Relaxed structures from a DFT study of Si2H6 adsorbed on Rh(111) precovered with 11.9 F per nm²

They can include metastable forms and reference structures, such as a clean host or a free molecule. Learned potentials proposed many of the starting structures, and made any amorphous part.

A slab (F12H6Rh64Si2), relaxed in rev-vdW-DF2 with the first 32 atoms held:
84
Lattice="10.7803 0 0 -5.3901 9.336 0 0 0 25" pbc="T T F"
Rh 0 1.556 6
Rh 2.695 1.556 6
Rh 5.39 1.556 6
Rh 8.085 1.556 6
Rh -1.347 3.89 6
Rh 1.347 3.89 6
Rh 4.043 3.89 6
Rh 6.738 3.89 6
Rh -2.695 6.224 6
Rh 0 6.224 6
Rh 2.695 6.224 6
Rh 5.39 6.224 6
Rh -4.043 8.558 6
Rh -1.348 8.558 6
Rh 1.348 8.558 6
Rh 4.043 8.558 6
Rh 1.347 0.778 8.2
Rh 4.043 0.778 8.2
Rh 6.738 0.778 8.2
Rh 9.433 0.778 8.2
Rh 0 3.112 8.2
Rh 2.695 3.112 8.2
Rh 5.39 3.112 8.2
Rh 8.085 3.112 8.2
Rh -1.347 5.446 8.2
Rh 1.347 5.446 8.2
Rh 4.043 5.446 8.2
Rh 6.738 5.446 8.2
Rh -2.695 7.78 8.2
Rh 0 7.78 8.2
Rh 2.695 7.78 8.2
Rh 5.39 7.78 8.2
Rh -0.007 4.67 10.345
Rh 2.676 0.016 10.415
Rh 5.381 0.019 10.388
Rh 10.748 0.008 10.406
Rh 1.312 2.34 10.391
Rh 6.702 2.327 10.362
Rh 9.402 2.331 10.364
Rh 4.009 2.358 10.422
Rh 2.663 4.692 10.402
Rh 5.355 4.681 10.393
Rh 8.081 4.653 10.355
Rh -1.338 7.014 10.368
Rh 1.323 7.017 10.395
Rh 4.017 7.021 10.425
Rh 6.73 7.005 10.428
Rh 2.674 9.332 10.377
Rh -0.035 1.536 12.53
Rh 5.372 1.561 12.522
Rh -1.375 3.877 12.488
Rh 1.325 3.904 12.492
Rh -2.66 6.19 12.495
Rh -0.034 6.262 12.537
Rh -1.327 8.549 12.526
Rh 1.322 8.586 12.537
Rh 2.712 1.52 12.557
Rh 8.037 1.56 12.59
Rh 4.106 3.919 12.567
Rh 6.778 3.873 12.605
Rh 5.482 6.17 12.561
Rh 2.705 6.261 12.56
Rh -3.988 8.491 12.605
Rh 4.065 8.569 12.617
F 2.863 3.023 14.069
F 0.1 3.074 14.085
F 1.344 5.569 14.085
F 10.004 0.426 14.233
F 1.838 0.54 14.15
H 7.777 1.24 14.207
H 6.559 4.118 14.232
F 4.604 5.015 14.246
F -1.555 5.723 14.17
F 3.482 7.338 14.166
F 6.285 7.272 14.225
F -1.377 8.425 14.42
F 1.288 8.601 14.444
F 5.226 1.67 14.458
Si 7.612 2.852 14.701
H -1.855 3.473 15.037
Si 6.374 2.297 16.67
H 5.1 3.057 16.68
H 6.24 0.825 16.776
H 7.301 2.824 17.721

A slab (F12H6Rh64Si2), relaxed in rev-vdW-DF2 with the first 32 atoms held:
84
Lattice="10.7803 0 0 -5.3901 9.336 0 0 0 25" pbc="T T F"
Rh 0 1.556 6
Rh 2.695 1.556 6
Rh 5.39 1.556 6
Rh 8.085 1.556 6
Rh -1.347 3.89 6
Rh 1.347 3.89 6
Rh 4.043 3.89 6
Rh 6.738 3.89 6
Rh -2.695 6.224 6
Rh 0 6.224 6
Rh 2.695 6.224 6
Rh 5.39 6.224 6
Rh -4.043 8.558 6
Rh -1.348 8.558 6
Rh 1.348 8.558 6
Rh 4.043 8.558 6
Rh 1.347 0.778 8.2
Rh 4.043 0.778 8.2
Rh 6.738 0.778 8.2
Rh 9.433 0.778 8.2
Rh 0 3.112 8.2
Rh 2.695 3.112 8.2
Rh 5.39 3.112 8.2
Rh 8.085 3.112 8.2
Rh -1.347 5.446 8.2
Rh 1.347 5.446 8.2
Rh 4.043 5.446 8.2
Rh 6.738 5.446 8.2
Rh -2.695 7.78 8.2
Rh 0 7.78 8.2
Rh 2.695 7.78 8.2
Rh 5.39 7.78 8.2
Rh 9.412 2.329 10.345
Rh 1.353 7.009 10.339
Rh 5.405 0.006 10.375
Rh 8.066 0.013 10.37
Rh 10.749 0.007 10.408
Rh 1.313 2.332 10.399
Rh 4.026 2.347 10.41
Rh 6.716 2.347 10.381
Rh 8.082 4.644 10.402
Rh -0.003 4.684 10.385
Rh 2.668 4.668 10.364
Rh 5.354 4.685 10.399
Rh -1.351 6.979 10.385
Rh 4.017 7.02 10.393
Rh 6.715 6.992 10.413
Rh -2.706 9.325 10.426
Rh -0.002 1.512 12.545
Rh 5.383 1.541 12.519
Rh 1.357 3.889 12.485
Rh 4.074 3.874 12.537
Rh 2.685 6.24 12.488
Rh 5.421 6.199 12.546
Rh -1.32 8.547 12.501
Rh 1.35 8.602 12.512
Rh 2.719 1.487 12.565
Rh 8.053 1.589 12.625
Rh -1.377 3.851 12.558
Rh -2.72 6.198 12.575
Rh -0.025 6.248 12.574
Rh -3.978 8.516 12.591
Rh 4.014 8.594 12.554
Rh 6.726 3.876 12.681
H -1.213 5.344 13.445
F 2.854 2.986 14.087
F 0.037 3.068 14.113
F 4.175 5.36 14.125
F 1.385 5.537 14.093
F 5.762 7.495 14.141
F 2.221 0.293 14.212
F 10.182 0.518 14.236
H 8.046 1.348 14.237
H 6.207 4.137 14.169
F -0.37 7.78 14.168
F 2.58 8.097 14.15
F 5.142 1.303 14.406
F -2.807 6.219 14.535
Si 7.721 3.054 14.672
H -0.545 5.12 15.58
F 6.796 2.508 15.87
Si -1.532 4.178 16.148
H -0.901 3.019 16.84
H -2.539 4.846 17.018

A slab (F12H6Rh64Si2), relaxed in rev-vdW-DF2 with the first 32 atoms held:
84
Lattice="10.7803 0 0 -5.3901 9.336 0 0 0 25" pbc="T T F"
Rh 0 1.556 6
Rh 2.695 1.556 6
Rh 5.39 1.556 6
Rh 8.085 1.556 6
Rh -1.347 3.89 6
Rh 1.347 3.89 6
Rh 4.043 3.89 6
Rh 6.738 3.89 6
Rh -2.695 6.224 6
Rh 0 6.224 6
Rh 2.695 6.224 6
Rh 5.39 6.224 6
Rh -4.043 8.558 6
Rh -1.348 8.558 6
Rh 1.348 8.558 6
Rh 4.043 8.558 6
Rh 1.347 0.778 8.2
Rh 4.043 0.778 8.2
Rh 6.738 0.778 8.2
Rh 9.433 0.778 8.2
Rh 0 3.112 8.2
Rh 2.695 3.112 8.2
Rh 5.39 3.112 8.2
Rh 8.085 3.112 8.2
Rh -1.347 5.446 8.2
Rh 1.347 5.446 8.2
Rh 4.043 5.446 8.2
Rh 6.738 5.446 8.2
Rh -2.695 7.78 8.2
Rh 0 7.78 8.2
Rh 2.695 7.78 8.2
Rh 5.39 7.78 8.2
Rh 4.04 7.009 10.337
Rh -1.339 2.349 10.359
Rh 1.318 2.341 10.371
Rh 4.027 2.35 10.373
Rh 6.767 2.329 10.401
Rh -2.677 4.674 10.406
Rh 0.002 4.684 10.405
Rh 2.708 4.68 10.404
Rh 5.399 4.681 10.388
Rh -1.338 6.989 10.415
Rh 1.359 6.984 10.367
Rh 6.732 7 10.405
Rh -2.692 9.312 10.369
Rh 0.02 9.334 10.413
Rh 2.709 9.333 10.371
Rh 5.38 9.334 10.353
Rh -0.004 1.585 12.511
Rh 2.694 1.552 12.485
Rh 1.376 3.879 12.536
Rh 2.657 6.211 12.525
Rh 5.401 6.217 12.546
Rh -3.989 8.579 12.531
Rh -1.333 8.577 12.537
Rh 1.335 8.564 12.541
Rh 4.058 8.552 12.494
Rh 5.363 1.581 12.553
Rh 8.117 1.575 12.56
Rh 4.028 3.815 12.555
Rh -2.723 6.26 12.595
Rh 0.033 6.253 12.568
Rh -1.338 3.868 12.724
Rh 6.755 3.854 12.67
H -1.346 5.414 13.441
H 6.689 0.781 13.453
H 6.226 5.026 13.688
H -0.491 3.342 14.028
F 1.6 0.823 14.116
F 3.871 5.379 14.089
F 5.403 7.808 14.08
F 2.562 7.86 14.091
F 9.365 1.051 14.18
F 4.486 2.507 14.248
F -1.282 8.765 14.432
F 1.546 3.782 14.461
F -2.972 6.421 14.53
F 0.38 6.429 14.457
Si 6.98 3.456 15.035
Si -1.503 3.868 15.338
F 6.768 1.943 15.517
H -1.075 5.211 15.785
F 6.039 4.353 15.953
H -0.849 2.733 16.05

A slab (F12H6Rh64Si2), relaxed in rev-vdW-DF2 with the first 32 atoms held:
84
Lattice="10.7803 0 0 -5.3901 9.336 0 0 0 25" pbc="T T F"
Rh 0 1.556 6
Rh 2.695 1.556 6
Rh 5.39 1.556 6
Rh 8.085 1.556 6
Rh -1.347 3.89 6
Rh 1.347 3.89 6
Rh 4.043 3.89 6
Rh 6.738 3.89 6
Rh -2.695 6.224 6
Rh 0 6.224 6
Rh 2.695 6.224 6
Rh 5.39 6.224 6
Rh -4.043 8.558 6
Rh -1.348 8.558 6
Rh 1.348 8.558 6
Rh 4.043 8.558 6
Rh 1.347 0.778 8.2
Rh 4.043 0.778 8.2
Rh 6.738 0.778 8.2
Rh 9.433 0.778 8.2
Rh 0 3.112 8.2
Rh 2.695 3.112 8.2
Rh 5.39 3.112 8.2
Rh 8.085 3.112 8.2
Rh -1.347 5.446 8.2
Rh 1.347 5.446 8.2
Rh 4.043 5.446 8.2
Rh 6.738 5.446 8.2
Rh -2.695 7.78 8.2
Rh 0 7.78 8.2
Rh 2.695 7.78 8.2
Rh 5.39 7.78 8.2
Rh 2.692 9.332 10.347
Rh 5.377 9.335 10.344
Rh 1.336 2.329 10.39
Rh 4.019 2.339 10.423
Rh 6.735 2.344 10.43
Rh 9.432 2.331 10.407
Rh -0.018 4.675 10.386
Rh 2.693 4.684 10.398
Rh 5.382 4.69 10.356
Rh 8.072 4.677 10.421
Rh -1.374 7.001 10.423
Rh 1.332 7 10.404
Rh 4.032 7.018 10.358
Rh 6.715 6.997 10.37
Rh -2.724 9.322 10.369
Rh -0.018 9.323 10.432
Rh 0.019 1.592 12.526
Rh 2.646 1.597 12.542
Rh 5.373 1.554 12.494
Rh 8.101 1.577 12.531
Rh -1.34 3.882 12.545
Rh 3.997 3.896 12.518
Rh 2.652 6.205 12.519
Rh 5.383 6.232 12.496
Rh -4.059 8.561 12.48
Rh 4.035 8.565 12.484
Rh 1.341 3.902 12.623
Rh 6.77 3.892 12.564
Rh -2.664 6.203 12.581
Rh 0 6.195 12.555
Rh -1.348 8.525 12.559
Rh 1.331 8.508 12.555
F 4.037 0.742 14.091
F 6.761 0.733 14.075
F 9.409 0.878 14.089
F 5.453 3.097 14.087
F 4.137 5.387 14.099
F 2.427 7.577 14.141
F 5.559 7.818 14.093
F 1.372 1.206 14.199
H 0.707 3.723 14.161
F 7.104 5.227 14.161
F -2.345 7.604 14.156
F -1.457 3.713 14.468
F -0.025 6.233 14.477
H 3.002 3.076 15.278
Si 1.814 3.971 15.339
H 2.153 5.401 15.519
H -0.44 1.91 16.388
Si 0.136 3.201 16.836
H -0.862 4.277 17.053
H 0.962 3.004 18.072

A slab (F12H6Rh64Si2), relaxed in rev-vdW-DF2 with the first 32 atoms held:
84
Lattice="10.7803 0 0 -5.3901 9.336 0 0 0 25" pbc="T T F"
Rh 0 1.556 6
Rh 2.695 1.556 6
Rh 5.39 1.556 6
Rh 8.085 1.556 6
Rh -1.347 3.89 6
Rh 1.347 3.89 6
Rh 4.043 3.89 6
Rh 6.738 3.89 6
Rh -2.695 6.224 6
Rh 0 6.224 6
Rh 2.695 6.224 6
Rh 5.39 6.224 6
Rh -4.043 8.558 6
Rh -1.348 8.558 6
Rh 1.348 8.558 6
Rh 4.043 8.558 6
Rh 1.347 0.778 8.2
Rh 4.043 0.778 8.2
Rh 6.738 0.778 8.2
Rh 9.433 0.778 8.2
Rh 0 3.112 8.2
Rh 2.695 3.112 8.2
Rh 5.39 3.112 8.2
Rh 8.085 3.112 8.2
Rh -1.347 5.446 8.2
Rh 1.347 5.446 8.2
Rh 4.043 5.446 8.2
Rh 6.738 5.446 8.2
Rh -2.695 7.78 8.2
Rh 0 7.78 8.2
Rh 2.695 7.78 8.2
Rh 5.39 7.78 8.2
Rh -0.007 4.672 10.345
Rh 2.676 0.017 10.416
Rh 5.381 0.02 10.388
Rh 10.749 0.009 10.406
Rh 1.312 2.342 10.392
Rh 6.703 2.327 10.361
Rh 9.402 2.332 10.363
Rh 4.01 2.359 10.422
Rh 2.663 4.693 10.402
Rh 5.355 4.681 10.393
Rh 8.081 4.654 10.355
Rh -1.338 7.015 10.368
Rh 1.323 7.018 10.396
Rh 4.017 7.021 10.425
Rh 6.731 7.006 10.429
Rh 2.675 9.332 10.375
Rh -0.035 1.538 12.531
Rh 5.374 1.564 12.523
Rh -1.374 3.878 12.488
Rh 1.325 3.906 12.492
Rh -2.659 6.192 12.495
Rh -0.035 6.265 12.538
Rh -1.327 8.553 12.526
Rh 1.323 8.589 12.537
Rh 2.715 1.524 12.558
Rh 8.039 1.561 12.587
Rh 4.107 3.921 12.568
Rh 6.779 3.876 12.608
Rh 5.483 6.172 12.562
Rh 2.706 6.264 12.561
Rh -3.987 8.493 12.605
Rh 4.067 8.571 12.616
F 1.838 0.543 14.149
F 2.871 3.022 14.072
F 0.109 3.071 14.085
F 1.346 5.569 14.084
F 10.002 0.428 14.233
H 7.771 1.238 14.204
H 6.562 4.12 14.236
F 4.604 5.021 14.244
F -1.553 5.733 14.171
F 3.483 7.341 14.166
F 6.285 7.277 14.225
F -1.376 8.431 14.42
F 1.29 8.605 14.444
F 5.232 1.677 14.459
Si 7.617 2.852 14.701
H -1.847 3.471 15.034
Si 6.391 2.285 16.675
H 5.119 3.048 16.7
H 6.254 0.812 16.77
H 7.328 2.798 17.724

A slab (F12H6Rh64Si2), relaxed in rev-vdW-DF2 with the first 32 atoms held:
84
Lattice="10.7803 0 0 -5.3901 9.336 0 0 0 25" pbc="T T F"
Rh 0 1.556 6
Rh 2.695 1.556 6
Rh 5.39 1.556 6
Rh 8.085 1.556 6
Rh -1.347 3.89 6
Rh 1.347 3.89 6
Rh 4.043 3.89 6
Rh 6.738 3.89 6
Rh -2.695 6.224 6
Rh 0 6.224 6
Rh 2.695 6.224 6
Rh 5.39 6.224 6
Rh -4.043 8.558 6
Rh -1.348 8.558 6
Rh 1.348 8.558 6
Rh 4.043 8.558 6
Rh 1.347 0.778 8.2
Rh 4.043 0.778 8.2
Rh 6.738 0.778 8.2
Rh 9.433 0.778 8.2
Rh 0 3.112 8.2
Rh 2.695 3.112 8.2
Rh 5.39 3.112 8.2
Rh 8.085 3.112 8.2
Rh -1.347 5.446 8.2
Rh 1.347 5.446 8.2
Rh 4.043 5.446 8.2
Rh 6.738 5.446 8.2
Rh -2.695 7.78 8.2
Rh 0 7.78 8.2
Rh 2.695 7.78 8.2
Rh 5.39 7.78 8.2
Rh -1.346 2.33 10.346
Rh 4.046 2.33 10.348
Rh 2.695 0.001 10.431
Rh 8.085 0.001 10.431
Rh 1.346 2.347 10.372
Rh 6.735 2.346 10.375
Rh -0.018 4.677 10.401
Rh 2.682 4.675 10.363
Rh 5.372 4.677 10.402
Rh 8.071 4.675 10.363
Rh -1.34 7 10.396
Rh 1.342 7.007 10.39
Rh 4.05 6.999 10.396
Rh 6.732 7.006 10.389
Rh 0.006 9.32 10.406
Rh 5.396 9.318 10.403
Rh 0.013 1.562 12.513
Rh 2.702 1.596 12.514
Rh 5.403 1.562 12.52
Rh 8.093 1.596 12.514
Rh -1.365 3.873 12.507
Rh 1.3 3.898 12.521
Rh 4.024 3.872 12.511
Rh 6.691 3.899 12.522
Rh -2.686 6.208 12.511
Rh 2.703 6.208 12.511
Rh -0.022 6.151 12.579
Rh 5.368 6.152 12.579
Rh -4.009 8.605 12.572
Rh -1.376 8.593 12.564
Rh 1.383 8.604 12.576
Rh 4.015 8.593 12.561
F 2.96 2.966 14.126
F 8.348 2.971 14.124
F 0.017 7.782 14.055
F 5.404 7.782 14.058
F 0.428 4.806 14.206
F 5.817 4.815 14.203
F -2.67 8.941 14.208
F 2.717 8.953 14.206
F 0.075 1.537 14.443
F 5.466 1.546 14.428
F -2.547 6.141 14.408
F 2.838 6.147 14.406
H 2.193 1.647 16.315
H 8.774 1.356 16.402
H -0.703 3.468 16.395
H -4.522 8.89 16.366
Si 1.129 0.871 17.009
Si -0.924 2.149 17.048
H 1.492 0.676 18.446
H -1.226 2.338 18.5
